{"formula": "non-crystalline Ga-Zn oxide of metal composition Ga:Zn = 2:1", "case": "Ga atom (neighbours O at 1.85, 1.88 and 1.92 Å; H at 1.59 Å; nearest metal Ga at 3.16 Å; 1.59 Å from the defect) at an O vacancy holding one H (charge +1; as H on metal; the missing O was bonded to 2 Ga and 1 Zn; nearest metals Ga at 1.6 Å, Zn at 2.4 Å, Ga at 2.4 Å, Ga at 3.1 Å and Ga at 3.1 Å)", "xc": "LAK ΔSCF on r2SCAN geometries", "remark": "not checked against measurements; a learned potential made the glass; without the cell's charged background, about 0.2 eV higher per unit of positive charge", "Ga 2p BE shift vs. mean Ga BE of the defect-free film [eV]": 0.60}
{"formula": "amorphous phase of In-Ga-Zn-O with 1:4:1 cation stoichiometry", "case": "Ga atom (neighbours O at 1.80, 1.83, 1.89 and 1.91 Å; nearest metal Ga at 3.01 Å), pristine, quenched model 6", "xc": "r2SCAN ΔSCF", "remark": "not checked against measurements; a learned potential made the glass", "Ga 2p BE shift vs. mean Ga BE of the defect-free film [eV]": 0.21}
{"formula": "non-crystalline In-Ga oxide of metal composition In:Ga = 2:1", "case": "Ga atom (with a share of the trapped electrons; neighbours O at 1.82, 1.95 and 2.02 Å; nearest metal Ga at 2.49 Å; 2.31 Å from the defect) at an O vacancy holding one H (charge -1; as H on metal; the missing O was bonded to 2 In and 2 Ga; nearest metals In at 1.9 Å, Ga at 2.1 Å, In at 2.2 Å, Ga at 2.3 Å and Ga at 3.4 Å)", "xc": "LAK ΔSCF on r2SCAN geometries", "remark": "not checked against measurements; a learned potential made the glass; it may ionize in a larger cell; metals trap two of the electrons, and in HSE06 such forms are almost never as stable as charge +1; includes a lasting rearrangement of the glass; without the cell's charged background, about 0.2 eV higher per unit of positive charge", "Ga 2p BE shift vs. mean Ga BE of the defect-free film [eV]": -0.57}
{"formula": "Si3N4/GaN system (polar GaN orientations)", "case": "Ga atom (bonded to 3 N at 1.98 to 2.06 Å and 1 Ga at 2.61 Å; 1.8 Å from the defect's centre; 6.1 Å into the GaN from the interface at the Ga face (0001) of GaN) at an N vacancy (charge -1; 6.0 Å into the GaN from the interface at the N face (000-1) of GaN) in a stack", "xc": "HSE06 ΔSCF", "remark": "atoms' shifts narrowly missed their lab check; one small model of the interface", "Ga 2p CLS vs. the same atom with the defect absent [eV]": -0.93}
{"formula": "Ga2O3 (amorphous)", "case": "Ga atom (neighbours O at 1.88, 1.88, 2.04 and 2.05 Å; H at 1.55 Å; nearest metal Ga at 2.89 Å; 1.55 Å from the defect) at an O vacancy holding one H (charge -1; as H on metal; the missing O was bonded to 3 Ga; nearest metals Ga at 1.5 Å, Ga at 1.8 Å, Ga at 2.2 Å, Ga at 3.3 Å and Ga at 3.4 Å)", "xc": "r2SCAN ΔSCF", "remark": "not checked against measurements; a learned potential made the glass; metals trap two of the electrons; without the cell's charged background, about 0.2 eV higher per unit of positive charge", "Ga 2p BE shift vs. mean Ga BE of the defect-free film [eV]": -0.49}
{"formula": "non-crystalline Ga-Zn oxide of metal composition Ga:Zn = 5:1", "case": "Ga atom (neighbours O at 1.85, 1.90 and 1.92 Å; H at 1.53 Å; nearest metal Zn at 2.90 Å; 1.53 Å from the defect) at an O vacancy holding two H (charge +2; as one H on metal and a hydroxyl; the missing O was bonded to 3 Ga; nearest metals Ga at 1.6 Å, Ga at 2.6 Å, Ga at 3.0 Å, Ga at 3.3 Å and Ga at 3.3 Å)", "xc": "LAK ΔSCF on r2SCAN geometries", "remark": "not checked against measurements; a learned potential made the glass; without the cell's charged background, about 0.2 eV higher per unit of positive charge", "Ga 2p BE shift vs. mean Ga BE of the defect-free film [eV]": 0.19}
{"formula": "amorphous phase of In-Ga-Zn-O with 1:2:1 cation stoichiometry", "case": "Ga atom (with a share of the trapped electrons; neighbours O at 1.88, 1.90 and 1.93 Å; nearest metal In at 2.70 Å; 1.42 Å from the defect) at an O vacancy (charge 0; the missing O was bonded to 1 In and 3 Ga; nearest metals Ga at 1.4 Å, In at 2.0 Å, Ga at 2.3 Å, Ga at 2.6 Å and Ga at 3.5 Å)", "xc": "HSE06 ΔSCF on r2SCAN geometries", "remark": "not checked against measurements; a learned potential made the glass", "Ga 2p BE shift vs. mean Ga BE of the defect-free film [eV]": -0.24}
{"formula": "Al2O3/GaN(0001) interface", "case": "Ga atom (bonded to 3 N at 1.86 to 1.88 Å; 2.0 Å from the defect's centre; 4.1 Å into the GaN from the interface at the Ga face (0001) of GaN) at interstitial H (charge +1; 2.2 Å into the GaN from the interface at the Ga face (0001) of GaN) in a stack", "xc": "r2SCAN ΔSCF on HSE06 geometries", "remark": "atoms' shifts narrowly missed their lab check; one small model of the interface; the glass has partly ordered", "Ga 2p BE shift (reference: mean line position inside defect-free GaN) [eV]": 1.19}